DFT results

| compound | method | remark | refractive index at 1550 nm |
|---|---|---|---|
| a-Se92Sn8 | r2SCAN with HSE06's shift | a learned potential made the glass | 2.687 |
| amorphous Ge43Si24Se33 | r2SCAN with HSE06's shift | a learned potential made the glass; this method missed its lab check | 3.565 |
| a-Se51S34Sb15 | r2SCAN with HSE06's shift | - | 2.520 |
| a-Te44Se32Ge24 | r2SCAN with HSE06's shift | a learned potential made the glass; this method missed its lab check | 3.307 |